First-principles data

crystal & space group & case & method & remark & result \\
\hline
Ta$_4$N$_5$ & I4/m, #87 & ruthenium substitutional on tantalum, chemical potentials bounded by the elemental phases or spontaneous vacancy formation, competing compounds not considered & RPBE on r2SCAN geometries & not checked against measurements & Ru impurity formation energy in the Ta-rich limit, referenced to bulk Ru 3.74 eV; Ru impurity formation energy in the N-rich limit, referenced to bulk Ru 1.97 eV \\
entrance-channel complex of the gas-phase AlH(CH$_3$)$_2$ + O → AlH(CH$_2$)(CH$_3$) + OH abstraction & - & spin triplet & ωB97X-D3(BJ) & - & S$_{rel}$ (298 K, 1 bar, separated reactants as zero) -100.8 J/(mol K); Al–O bond length (additional bond between the reactants) 1.75 Å; MBO(Al–O) for the additional bond between reactants 1 and 2 1.08; Hirshfeld charge of the first reactant fragment 0.30 e; sum of atomic spin populations over the first reactant 1.04 \\
single W adatom on Cu(100) with 0.25 ML Ti substituted into the top layer & - & - & r2SCAN+rVV10 & this method missed its lab check on metal adatoms; the adatom is metastable, as it's lower once it enters or rearranges the surface; the added element's arrangement is assumed & E$_{ads}$ (vs. isolated atom, negative = bound) -4.666 eV \\
one additional C atom incorporated in an amorphous W$_2$C matrix & - & one simulation cell, highest-energy saddle on the lowest-barrier system-spanning path, near neighbours W 1.92, 1.92, 2.07, 2.13 Å, without ZPE & r²SCAN & not checked against measurements; an unconverged hop may be higher; exchange with the host's own atoms wasn't searched, and may be easier; for H in metallic glasses such barriers are mostly above the measured ones; a learned potential made the glass & Q$_{perm}$ per atom, from diamond 2.49 eV; diffusivity activation energy (E$_a$) 2.30 eV \\
Al$_2$Ti & Cmmm, #65 & nitrogen–vacancy complex ($\mathrm{N_{i}}$–$\mathrm{V_{Al}}$), vacancy on the 2d Al site, in a hole beside the vacant site, with the a axis shorter than b & LAK + defect scattering theory & not checked against measurements & Tr(Δρ$_0$)/(3c) (c → 0) 18.8 μΩ cm per at.% \\
amorphous SiO$_2$ film surface carrying 4.1 fluorine atoms per nm² & - & ligand transfer F* + SnCl4 → Cl* + SnFCl3, which hands Cl to a top Si atom (originally bonded to 3 O and 1 F), periodic surface cell, 1.45 nm² in area & r2SCAN+rVV10 & one patch of a glass that a learned potential made; the surface is metastable, as it has a lower form & Bader charge of the reacting Si atom at the transition state 3.32 e; Bader charge of the reacting F atom at the transition state -0.82 e; Bader charge of the reacting Sn atom at the transition state 2.19 e; Bader charge of the reacting Cl atom at the transition state -0.65 e \\
reaction TiO(CH3CH(CH3)O)3* → Ti(CH3CH(CH3)O)3* + O* on N/Ti-terminated TiN(100) & - & - & harmonic transition-state theory on r2SCAN+rVV10//rev-vdW-DF2 & the same calculation in rev-vdW-DF2 missed its lab check on barriers; a lower minimum than the products' lies just after the saddle & log10 k$_b$ (s⁻¹ per site, unit coverages) at 300 °C 6.8 \\
InP (indium phosphide) & F$\bar{4}$3m, #216 & Ga substituting for In at the P core of a 30° Shockley partial, Burgers vector 1/6⟨112⟩, line along ⟨110⟩, glide plane (111), core structure: glide set, with its core atoms paired along the line, one defect per 16.7 Å of line & r²SCAN & - & nearest-neighbour distance of Ga in the bulk, charge state 0 2.40 Å; Löwdin charge of Ga in the bulk, charge state 0 0.15 e; relaxation volume Ω$_{rel}$ in the bulk for charge state 0 -12.1 Å^3 \\
clean wz-ZnO(10$\bar{1}$0) surface & - & ordered monolayer of the carboxylic acid C11H5F17O2 (R-COOH → RCOO* + H*, R = 1H,1H,2H,2H-perfluorodecyl, H* on a surface anion), surface density 2.98 molecules per nm², 1 in each cell & rev-vdW-DF2 & this kind of calculation missed its lab check & monolayer thickness d between the uppermost atoms of the uncoated substrate and of the molecules, neglecting H 12.8 Å \\
atomic fluorine adsorbed on the Al–Ru-terminated (110) surface of RuAl & - & adsorbate density 10.5 F nm⁻² (8/cell), lowest-energy position of the weakest-bound atom, remaining adsorbates on the surface & rev-vdW-DF2 & metastable, as a structure with a displaced host atom lies over 1 eV lower & F z-coordinate relative to the top atoms of the clean slab (positive towards vacuum) 1.46 Å; F–Al NN distance 1.86 Å; distance from F to its nearest F neighbor in the adlayer 2.56 Å; Bader net atomic charge Q(F) -0.86 e \\
ZB gallium arsenide & - & cobalt interstitial defect, charge +1, spin 1, about Td symmetry, nucleus: Ga with 4 As at 2.41 to 2.49 Å and 1 Co at 2.57 Å, 2.57 Å from the atom with the most spin, mean of 4 alike & r2SCAN on HSE06 geometries & - & net unpaired spin inside the atomic Voronoi polyhedron 0.003 electrons \\
amorphous In-Ga-Zn oxide (In:Ga:Zn = 1:1:2) & - & random atom, defect-free & HSE06 ΔSCF on r2SCAN geometries & not checked against measurements; a learned potential made the glass & chemical shift of the O 1s binding energy with respect to its average in the defect-free film, averaged over the 3 O atoms bound to 1 Ga and 3 Zn -0.03 eV; O 1s XPS binding-energy shift from the element's average in the defect-free film (mean over the 5 sites with a bonding environment of 2 In, 1 Ga and 1 Zn) 0.01 eV; chemical shift of the O 1s binding energy with respect to its average in the defect-free film, averaged over the 6 O atoms bound to 2 In and 2 Zn -0.09 eV; chemical shift of the O 1s binding energy with respect to its average in the defect-free film, averaged over the 3 O atoms bound to 3 In and 1 Zn -0.17 eV; O 1s XPS binding-energy shift from the element's average in the defect-free film (mean over the 6 sites with a bonding environment of 1 In, 1 Ga and 2 Zn) 0.04 eV \\